Calculations on Si-site Ag (Ag_Si) in 4H-SiC (4H polytype, charge -1, spin 1, on the hexagonal site of Si, about C3v symmetry, nucleus: C with 4 Si at 1.87 to 1.89 Å, 2.91 Å from the atom with the most spin, mean of 6 alike) with HSE yield a principal ¹³C hyperfine coupling constant of smallest magnitude of 5.00 MHz, a ¹³C hyperfine tensor eigenvalue with the second-largest absolute value of 5.13 MHz, a principal ¹³C hyperfine coupling constant of largest magnitude of 11.6 MHz and a core-polarization contribution to the ¹³C isotropic hyperfine coupling constant of -2.26 MHz.